Computed values

Task: estimate the r2SCAN on r2SCAN+rVV10 geometries result for a surface Ti atom (bonded to 5 N, and to N of the adsorbate; 0.2 Å above the adsorbate-free surface's top heavy atom) beside the adsorbed product of the step Hf(NMe2)4 → Hf(NMe2)3* + NMe2* on clean TiN(100) (θ = 0.86 nm⁻²) (remark: the program warned about the relaxation's electronic state; the product may have lower forms).
Answer: Bader charge of Ti (ground state) 1.96 e and Bader charge of Ti (with the core hole, counting its charge) 1.58 e